Simulation summary

ZnMg<sub>2</sub>CaN (space group P4/mmm) / HSE06 / density of states N(E) averaged over approximately E<sub>F</sub> ± 0.4 eV 0.371 states/eV per atom / G<sub>H</sub> 40.81 GPa / VRH Young's modulus 100.7 GPa / highest Γ-point phonon frequency of the simulation cell 425.1 cm^-1 / Voigt-Reuss-Hill Poisson ratio ν<sub>VRH</sub> 0.234 / longitudinal wave velocity of the polycrystalline aggregate 6.180 km/s
CV<sub>2</sub> (space group P-3m1), substitutional O impurity at the C site (O<sub>C</sub>), 1 out of 9 / GGA-PBEsol / density of states N(E) averaged over approximately E<sub>F</sub> ± 0.4 eV 0.581 states/eV per atom